{"compound": "Y2AsPO8", "space_group": "I-42d", "method": "r²SCAN+rVV10", "remark": "doubtful: it includes the strain energy of another functional's geometry", "formation enthalpy [eV per atom]": -2.73}
{"compound": "ordered Nb0.5Ta0.5Al3", "space_group": "Cmmm", "method": "DFT-r2SCAN", "formation enthalpy [eV per atom]": -0.43}
{"compound": "Ba2ZrPbO6 (barium zirconium lead oxide)", "space_group": "P4/mmm", "method": "SevenNet-0 (machine-learned potential)", "formation enthalpy [eV per atom]": -2.50}
{"compound": "RuCoNiAl intermetallic", "space_group": "F-43m", "method": "PW91", "remark": "doubtful: it includes the strain energy of another functional's geometry", "formation enthalpy [eV per atom]": -0.17}
{"compound": "tantalum monoarsenide", "space_group": "P63mc", "method": "rev-vdW-DF2", "formation enthalpy [eV per atom]": 0.23}
{"compound": "ordered InTe0.375Se0.375S0.25", "space_group": "P3m1", "method": "PET-OMat-S+D3(BJ) (machine-learned potential)", "formation enthalpy [eV per atom]": -0.41}
{"compound": "copper(II) metavanadate", "space_group": "C2/m", "method": "DFT-PBE", "formation enthalpy [eV per atom]": -1.93}
{"compound": "TiSnPt2S8", "space_group": "C2/m", "method": "PW91", "remark": "doubtful: it includes the strain energy of another functional's geometry", "formation enthalpy [eV per atom]": -0.57}
{"compound": "BaAg2ZrTe4", "space_group": "Cmm2", "method": "DFT (LDA)", "remark": "doubtful: it includes the strain energy of another functional's geometry", "formation enthalpy [eV per atom]": -0.63}
{"compound": "Sb2SSeI2", "space_group": "Pmn21", "method": "PBE+D3(BJ)", "formation enthalpy [eV per atom]": -0.51}
{"compound": "PbSi2C2Sn", "space_group": "Imm2", "method": "DFT-PBE", "remark": "doubtful: it includes the strain energy of another functional's geometry", "formation enthalpy [eV per atom]": 0.28}
{"compound": "Sb2SeTe2", "space_group": "R3m", "method": "SCAN", "remark": "doubtful: it includes the strain energy of another functional's geometry", "formation enthalpy [eV per atom]": -0.13}